DFT results

| crystal | space group | case | theory | result |
|---|---|---|---|---|
| MoO₃ | Pna2₁, #33 | p-type carriers | HSE06 with spin–orbit coupling | 600 K Seebeck coefficient when doped to 1e+18 carriers per cubic centimeter 842 μV K⁻¹; 600 K Seebeck coefficient when doped to 1e+19 carriers per cubic centimeter 644 μV K⁻¹; 600 K Seebeck coefficient when doped to 1e+20 carriers per cubic centimeter 446 μV K⁻¹; 600 K Seebeck coefficient when doped to 1e+21 carriers per cubic centimeter 248 μV K⁻¹ |
| CoAsS | Pmn2₁, #31 | - | hybrid DFT (HSE06) | high-frequency relative permittivity 14.4; index of refraction 3.79; refractive index anisotropy (Δn) 0.057; below-bandgap Fresnel reflectance 0.339; electronic contribution to the polarizability 8.59 Å³ per formula unit |